Calculated properties

rhombohedral PbCaF6 (#148) | DFT (PBEsol) | direction-averaged optical dielectric constant: 2.981 | mean long-wavelength refractive index: 1.727 | refractive index difference ne − no: 0.112